DFT results

PBEsol predicts that CoPdB2 [P21/c] (2 + 2 superlattice) has an atomic volume of 8.9 Å^3/atom.